Q: What does transition-state theory on optB88-vdW//r2SCAN+rVV10 give for the reaction MoCl5 → MoCl4* + Cl* at a full inhibitor layer of (dimethylamino)trimethylsilane (bound by SiMe3(NMe2) + F* → C2H6N* + SiC3H9F; 2.5 per nm²) on HfO2 (amorphous, 6.7 surface F per nm²) (1.19 nm² supercell, gas pressure 10 Pa) (remark: not checked against measurements; a surface atom is drawn up, over an unknown barrier; one patch of a glass that a learned potential made; the product can fall back, so it assumes a further step that takes 1 s; the slab has a lower form; with estimated vibrations)?
A: The log10 of the net rate per site in s⁻¹, ignoring competing reactions (250 °C) is -1.9, the log10 of the net rate per site in s⁻¹, ignoring competing reactions (400 °C) is -4.5 and the log10 of the net rate per site in s⁻¹, ignoring competing reactions (550 °C) is -6.1.

Task: estimate the transition-state theory on rev-vdW-DF2//r2SCAN+rVV10 result for the reaction O-H* + Ru(tmm)(CO)3 → O-Ru(CO)3(tmm·H)* (Ru(tmm)(CO)3 = tricarbonyl(trimethylenemethane)ruthenium) at a full inhibitor layer of (dimethylamino)dimethyl(octyl)silane (bound by SiMe2(nOct)(NMe2) + H* → SiC10H23* + C2H7N; 2.8 per nm²), less one molecule per cell, on amorphous SiO2 with 4.1 OH per nm² (1.45 nm² cell, gas at 10 Pa) (remark: not checked against measurements; one patch of a glass that a learned potential made; the product can fall back, so it assumes a further step that takes 1 s; the reference layer relaxed to a lower form; the slab has a lower form; with estimated vibrations).
Answer: log10 of the net rate per site in s⁻¹, ignoring competing reactions (150 °C) -14.5, log10 of the net rate per site in s⁻¹, ignoring competing reactions (250 °C) -12.8 and log10 of the net rate per site in s⁻¹, ignoring competing reactions (350 °C) -13.0

Task: estimate the transition-state theory on rev-vdW-DF2//r2SCAN+rVV10 result for the reaction Ru(tmm)(CO)3 → Ru(tmm)(CO)2* + CO* (Ru(tmm)(CO)3 = tricarbonyl(trimethylenemethane)ruthenium) at a full inhibitor layer of benzoic acid (bound by PhCOOH → C7H5O2* + ½ H2; 5.6 per nm²) on TiN (100), bare (1.78 nm² supercell, gas pressure 10 Pa) (remark: not checked against measurements; a surface atom is drawn up, over an unknown barrier; from a constrained structure, not a true saddle; the final products' energy is unknown; with estimated vibrations).
Answer: log10 of the net rate per site in s⁻¹, ignoring competing reactions (150 °C) -82.7, log10 of the net rate per site in s⁻¹, ignoring competing reactions (250 °C) -67.4 and log10 of the net rate per site in s⁻¹, ignoring competing reactions (350 °C) -56.9

Task: estimate the transition-state theory on rev-vdW-DF2//r2SCAN+rVV10 result for the reaction [C6H12BO2]* + MoCl5 → Cl* + [C6H12BO2]MoCl4* at a full inhibitor layer of pinacolborane (bound by HBpin → BC6H12O2* + ½ H2; 2.7 per nm²) on bare W(110) (1.48 nm² cell, gas at 10 Pa) (remark: not checked against measurements; each molecule is taken to wait as the bound ion; from a constrained structure, not a true saddle; other bonds change too; the adsorbed precursor is ionized, so this holds only at about one per cell; the top may be a constrained point on the way into the layer; the top may be too high; with estimated vibrations).
Answer: log10 of the net rate per site in s⁻¹, ignoring competing reactions (250 °C) -9.0, log10 of the net rate per site in s⁻¹, ignoring competing reactions (400 °C) -4.9 and log10 of the net rate per site in s⁻¹, ignoring competing reactions (550 °C) -4.1

Q: What does transition-state theory on rev-vdW-DF2//r2SCAN+rVV10 give for the reaction C8H17S* → C8H16 + SH* at a full inhibitor layer of 1-octanethiol (bound by OctSH → C8H17S* + ½ H2; 5.7 per nm²) on bare Ru(0001) (1.57 nm² cell) (remark: r2SCAN+rVV10 missed its lab check on layers' densities and losses; the loss may only thin the layer; with estimated vibrations)?
A: The log10 of the net rate per site in s⁻¹, ignoring competing reactions (150 °C) is -7.7, the log10 of the net rate per site in s⁻¹, ignoring competing reactions (250 °C) is -2.7, the log10 of the net rate per site in s⁻¹, ignoring competing reactions (350 °C) is 0.6 and the log10 of the net rate per site in s⁻¹, ignoring competing reactions (450 °C) is 2.8.

Q: What does transition-state theory on rev-vdW-DF2//r2SCAN+rVV10 give for the reaction Ru(PhEt)(Et-chd) → Ru(PhEt)* + Et-chd* (Ru(PhEt)(Et-chd) = (1-ethyl-1,4-cyclohexadiene)(ethylbenzene)ruthenium) at a full inhibitor layer of acetylacetone (enol) (bound by Hacac → C5H7O2* + ½ H2; 2.7 per nm²) on bare copper(111) (1.48 nm² supercell, gas pressure 10 Pa) (remark: not checked against measurements; a by-product's leaving isn't counted; a spectator ligand has slipped on or left its metal; an unconfirmed saddle; the inhibitors move aside, over an unknown barrier; with estimated vibrations)?
A: The log10 of the net rate per site in s⁻¹, ignoring competing reactions (150 °C) is -24.9, the log10 of the net rate per site in s⁻¹, ignoring competing reactions (250 °C) is -20.1 and the log10 of the net rate per site in s⁻¹, ignoring competing reactions (350 °C) is -16.7.